DFT results

With MACE-MPA-0 (machine-learned potential), we obtain for a neutral Zr vacancy in HfZr [P-6m2] (36-atom cell, Hf-rich) a formation energy of 2.47 eV.
With PBEsol, we obtain for the (001) face of Cu2Sb-type manganese aluminum germanide [P4/nmm] (17.5 Å film) a mean distance to the nearest neighbour of 2.543 Å, a distance between the film's outermost nuclei of 15.34 Å and a shortest distance between two atoms of 2.511 Å.
Calculations on CoNiGe2 [Pmn21] with r2SCAN yield a volume of 13.1 Å³/atom.
Calculations on a 2D form of SnBiSbS₄ [R3m] (2 layers) with LDA yield a computed smallest direct gap of 0.363 eV.